[WF<sub>4</sub>(H<sub>2</sub>O)<sub>2</sub>] in aqueous solution, octahedral coordination, spin triplet | ωB97M-V/SMD//B3LYP-D4 with no outer waters | IAO partial charge of W: 1.93 e | mean IAO ligand charge ⟨q(F)⟩: -0.60 e | average IAO charge per water ligand: 0.23 e | highest IAO charge on any H atom: 0.452 e | spin population on W: 1.80